Simulation summary

| compound | symmetry | system | method | remark | result |
|---|---|---|---|---|---|
| non-crystalline Ga2O3 | - | Ga atom (bonded to 4 O; to 5 O without the defect; 3.14 Å from the defect) at an O vacancy holding two H (charge 0; as two H on metals; the missing O was bonded to 3 Ga; nearest metals Ga at 1.7 Å, Ga at 1.9 Å, Ga at 2.1 Å, Ga at 2.9 Å and Ga at 3.2 Å) | r2SCAN | not checked against measurements; a learned potential made the glass; with the core hole its sign may differ | initial-state Ga 1s binding energy relative to the average for gallium in the defect-free film 0.15 eV; Ga 1s binding energy shift in the initial-state approximation, relative to the same atom without the defect 0.02 eV |
| Al | No. 225 | defect pair of manganese and off-center fluorine, each replacing one aluminum atom,, 108-site cell, d_pair = 3.51 Å, site-to-site distance 4.88 Å, 2 host neighbors in common, CN(F–Al) = 3 | r2SCAN | - | relaxation volume change ΔV_rel on pairing 0.3 Å3; largest shift in position of any host atom 0.16 Å; Mn Bader charge -0.37 e; closest Mn-Al contact 2.76 Å; distance of the manganese atom from its nominal lattice position 0.02 Å; F Bader charge -1.05 e |
| non-crystalline In2O3 | - | O atom (bonded to 4 In at 2.16 to 2.35 Å), pristine, quenched model 1 | r2SCAN with semicore states | such values missed their lab check; a learned potential made the glass | C_Q (e²qQ/h) of ¹⁷O 1.28 MHz |
| P21/c monoclinic phase of HfO2 with Be dopants at 6.25% of cation sites and charge-neutralizing O vacancies at 3.12% of sites | - | fully relaxed, single Hf30Be2O62 SQS | r2SCAN | - | tr(ε^S)/3 (static, relative) 16.3; smallest principal value of ε_r^S (static) 14.0; intermediate principal low-frequency dielectric constant at constant strain, ionic plus electronic 16.8; maximum principal value of the clamped static dielectric tensor (constant strain) 18.1 |
| Cu | No. 225 | Mg_Cu-B_i pair, 108-site supercell, pair separation 4.07 Å, 1 common host neighbor, B coordinated by 6 Cu | r2SCAN | - | relaxation volume change ΔV_rel on pairing 0.5 Å3; largest shift in position of any host atom 0.20 Å; Mg Bader charge 1.53 e; closest Mg-Cu contact 2.54 Å; distance of the magnesium atom from its nominal lattice position 0.04 Å; B Bader charge -0.25 e |
| gas-phase reaction SeCl(NCO) → SeCl + NCO | - | - | ωB97M-V//PBE0-D3(BJ) | not checked against measurements | bond dissociation enthalpy, ΔH_298 237.8 kJ/mol; ΔG_r at 298 K and 1 bar 199 kJ/mol; ΔG_r at 500 K and 1 bar 171 kJ/mol; ΔG_r at 700 K and 1 bar 143 kJ/mol |
| Mo | No. 229 | substitutional Zr | RPBE + defect scattering theory | - | residual resistivity per atomic percent in the dilute limit 1.14 μΩ cm per at.% |
| free pair of neutral zinc and ruthenium atoms | - | lab energies for Ru on stationary Zn, classical scattering off the repulsive wall of the lowest electronic state found | scalar-relativistic r2SCAN | not checked against measurements | S_n(E = 255 eV) 498 eV Å²; S_n(E = 764 eV) 938 eV Å²; S_n(E = 2546 eV) 1730 eV Å²; S_n(E = 7638 eV) 2830 eV Å² |
| free pair of neutral phosphorus and tungsten atoms | - | lowest state found, φ defined by V(r) = (Z_1Z_2e²/4πε_0r)φ(r) | scalar-relativistic r2SCAN | not checked against measurements; lacks spin-orbit coupling, which matters here | screening function of the repulsive pair potential at 1.5 Å 0.000909; screening function of the repulsive pair potential at 1.6 Å 0.000402; screening function of the repulsive pair potential at 1.8 Å -0.000216; screening function of the repulsive pair potential at 2 Å -0.000481 |
| solid Zn(C10H22N2)Cl2 (C10H22N2 has SMILES CN(C)C1CCCCC1N(C)C) | - | molecular crystal, space group P21/c, 4 formula units per primitive cell, an ordered model of a disordered crystal | rev-vdW-DF2 | - | average length of the Zn–Cl bonds 2.234 Å; average length of the Zn–N bonds 2.097 Å; shortest non-bonded Cl...H distance between molecules 2.53 Å; shortest intermolecular d(H···H) 2.08 Å; shortest non-bonded C...H distance between molecules 2.78 Å; shortest non-bonded Zn...C distance between molecules 4.04 Å |
| bare W(110) | - | reaction Ru(EtCp)2 → Ru(EtCp)* + EtCp* (Ru(EtCp)2 = bis(ethylcyclopentadienyl)ruthenium) at a full inhibitor layer of pyridine (bound by pyridine → C5H4N* + ½ H2; 4.7 per nm²), 1.48 nm² cell, gas at 10 Pa | transition-state theory on rev-vdW-DF2//r2SCAN+rVV10 | not checked against measurements; from a constrained structure, not a true saddle; the final products' energy is unknown; the inhibitors move aside, over an unknown barrier; with estimated vibrations | log10 of the net rate per site in s⁻¹ at 150 °C, ignoring competing reactions -90.1; log10 of the net rate per site in s⁻¹ at 250 °C, ignoring competing reactions -73.2; log10 of the net rate per site in s⁻¹ at 350 °C, ignoring competing reactions -61.7 |
| Ge(100)-p(2×2) (clean, buckled dimers) | - | Cl atom (in Cl2HSi; bonded to Si; one of 2 alike) of reacted SiHCl3 (split into Cl2HSi (on Ge) and Cl (on Ge)), coverage = 0.78/nm2 | r2SCAN on r2SCAN+rVV10 geometries | other products may be lower | Cl Bader charge (ground state) -0.76 e; Bader charge of Cl with the core hole (hole charge included) -0.02 e; Bader electrons gained by the adsorbate upon core-hole creation (overestimates the charge transfer) 0.34 |
| transition state in the aqueous cleavage of the Hf-O bond of Hf(OH)3-OHf(OH)3 (a cluster model of HfO2) by OH⁻ | - | no further explicit waters, etchant at 1 mol/L, hydrolysis; at this point: Hf-O breaks | ωB97M-V/SMD//B3LYP-D4 | - | Wiberg bond order between the central Hf and the leaving O 0.08; intrinsic atomic orbital partial charge on the central hafnium atom 1.81 e; IAO-derived partial atomic charge on the O being displaced -0.96 e |
| NH2-terminated α-cristobalite SiO2(101) (4.9 NH2/nm²) | - | band of the rock of CH3 bonded to Si (the highest in wavenumber of 3 such; 3 modes per cell) at the reacting site after the step N-H* + SiMe3(NMe2) → N-SiMe3* + HNMe2, cell area 1.6 nm² | r2SCAN+rVV10 | such values missed their lab check in r2SCAN+rVV10; one of several forms of this termination; the product may have lower forms | lowest harmonic normal-mode frequency within the band 848 cm^-1; harmonic wave number of the uppermost mode in the band 882 cm^-1 |
| substrate-free Hf0.5Zr0.5O2 film with a thickness of 5 cation layers, cut parallel to the (101) plane of the polar Pca21 crystal | - | P ∥ c, alternating Hf/Zr planes, unpassivated | PBEsol on r2SCAN+rVV10 geometries | not checked against measurements; includes the effect of the field from its faces' net charge; it may have no barrier to the lower form; only metastable | surface excess energy per unit area relative to the parent crystal, averaged over both sides 1.745 J m-2; ΔE vs. bulk monoclinic (P21/c) 856.7 meV per cation |
| gas-phase reaction CH3NHCH2CH2N(CH3)CH3 → CH3NHCH2CH2NCH3 + CH3 | - | - | a collision-limit estimate on ωB97M(2)//PBE0-D3(BJ) with Lindemann falloff | not checked against measurements | lg(k_upper / s⁻¹) at 300 °C, 100 Pa of N2 -9.9 |
| anatase TiO2 | No. 141 | Mn substituting for Ti | DD-RSH-CAM | this method missed its lab check on levels | PL band width W(300 K) for electron capture by the 0 state 0.82 eV |
| beta-SiC | - | Cr interstitial | HSE06 | a lower state may be missing; this method missed its lab check on levels | PL band width W(300 K) for electron capture by the +2 state 0.45 eV |
| gaseous NCl3 | - | name: nitrogen trichloride | ωB97M-V//ωB97X-D3(BJ) | not checked against measurements | adiabatic ionisation potential (AIP) 9.51 eV; vertical EA 0.87 eV; adiabatic electron affinity (AEA) with a strongly stretched anion geometry 2.34 eV |
| H-transfer step from adsorbed CH3N(C)CH3 to the Ru(0001) surface, CH3N(C)CH3* → CH3N(C)CH2* + H* | - | - | non-spin-polarized r2SCAN+rVV10//rev-vdW-DF2 in VASP | the same calculation in rev-vdW-DF2 missed its lab check; these minima needn't be the lowest | forward activation energy from the local minimum immediately preceding the transition state 0.829 eV; reverse barrier height measured from the first local minimum past the saddle point 0.601 eV |
| amorphous indium gallium zinc oxide with an atomic ratio of In:Ga:Zn = 10:1:1 | - | O atom (bonded to 2 In and 1 Ga at 1.88 to 2.40 Å), pristine, quenched model 4 | LAK on r2SCAN geometries | such values missed their lab check; a learned potential made the glass | C_Q (e²qQ/h) of ¹⁷O 3.32 MHz |
| metal-insulator-metal stack (amorphous HfO2, TaN(001) electrodes) | - | model's 9 Ta atoms bonded to six N and one Ta in the electrode in a stack | PBEsol on r2SCAN geometries | atoms' shifts narrowly missed their lab check; one small model of the interface | mean initial-state Ta 4f CLS relative to the average BE in the electrode interior -0.21 eV; minimum Ta 4f initial-state CLS with respect to the average line position in the electrode interior -0.38 eV; maximum initial-state contribution to the Ta 4f binding-energy shift, measured from the mean line inside the electrode -0.02 eV |
| InGaZnO4 | No. 10 | In monovacancy neighboring N substituting for O, row-ordered Ga/Zn, charge state +4, C1 symmetry | r2SCAN | the structure may be metastable in r2SCAN | ⟨d(N–O)⟩ over 2 O neighbors of the defect N 1.233 Å; total spin magnetic moment 0 Bohr magnetons |
| 8-cation-layer α-Al2O3(11-20) slab (corundum, R-3c) in vacuum | - | indices based on a 4.8 × 4.8 × 13.0 Å unit cell, bare surfaces | r2SCAN+rVV10 | not checked against measurements | surface energy (mean of both faces) 2.53 J m-2; energy relative to the bulk α (corundum, R-3c) phase 351.3 meV per cation; vacuum-level difference ΔE_vac between the two sides (absolute value) 0.00 eV |
| dissociative electron attachment to gas-phase HfH2 yielding HfH⁻ + H | - | - | PBE0-D3(BJ)//ωB97X-D3(BJ) | not checked against measurements | thermodynamic threshold (T = 0 K) 2.46 eV |
| amorphous indium gallium zinc oxide with an atomic ratio of In:Ga:Zn = 3:1:2 | - | H atom (of a hydroxyl; nearest O at 0.977 and 3.05 Å; its O has Ga at 1.89 Å (which has 4 O), In at 2.13 Å (5 O)) at interstitial H (charge -1; as a hydroxyl; nearest metals Ga at 2.4 Å, In at 2.6 Å, In at 2.7 Å, Zn at 3.3 Å and In at 3.6 Å) | LAK on r2SCAN geometries | such values missed their lab check, which had only other elements; a learned potential made the glass; it may ionize in a larger cell; metals trap two of the electrons, and in HSE06 such forms are almost never as stable as charge +1 | ²H quadrupolar coupling constant (C_Q) 0.265 MHz; quadrupole asymmetry parameter η 0.10 |
| w-Al0.67Sc0.33N:La with La at 8.33% of cation sites | - | (0001) film, -1% biaxial strain, one Al28Sc16La4N48 SQS | PBEsol | the same calculation in r2SCAN+rVV10 missed its lab check | thickness-extensional coupling factor squared, k_t² 15.5 % |
| HfO2:Sc (Pca2₁, 6.25% cation-site substitution, 1.56% of O sites vacant for charge balance) | - | unstressed, one Hf30Sc2O63 SQS, +P to −P along the lowest unconstrained path located, 32 f.u. switched | r2SCAN+rVV10 | not checked against measurements | ferroelectric switching energy barrier 53.4 meV per formula unit |
| gaseous W(CO)4(NCMe) | - | name: (acetonitrile)tetracarbonyltungsten | ωB97M-V//ωB97X-D3(BJ) | not checked against measurements | vertical EA 0.98 eV; EA_adiab 1.13 eV; anion vertical detachment energy 1.38 eV |
| ordinary oxygen site in the vicinity of the interface of amorphous HfO2 on amorphous In3GaZn2O8 | - | 0.1 Å into the amorphous HfO2 from interface 2, total charge +1, reaction: O-H → H on another O, sought towards the channel's middle | r2SCAN + transition-state theory with a kT/h prefactor | one path at one site in one model; may include a change elsewhere in the stack; not checked against measurements | decadic logarithm of the forward rate constant in 1/s, corrected for zero-point energy, at 125 °C 8.8; decadic logarithm of the forward rate constant in 1/s, corrected for zero-point energy, at 400 °C 10.7; log10 of the reverse-reaction rate per second with zero-point vibrational energy correction, 125 °C 1.7; log10 of the reverse-reaction rate per second with zero-point vibrational energy correction, 400 °C 6.5 |
| process PtO(g) + e⁻ → Pt(g) + O⁺(g) + 2e⁻ | - | - | B2GP-PLYP-D3(BJ)//ωB97X-D3(BJ) | not checked against measurements; includes a large, rough spin-orbit shift; a ground state's spin is unsure | thermodynamic threshold (T = 0 K) 17.72 eV |
| gaseous SeCl(NEtMe) | - | name: chloro(ethylmethylamido)selenium | ωB97X-D3(BJ) | - | stockholder (Hirshfeld) charge on Se 0.16 e; stockholder (Hirshfeld) charge on Cl -0.18 e; sum of Hirshfeld atomic charges over the ethylmethylamido ligand 0.01 e |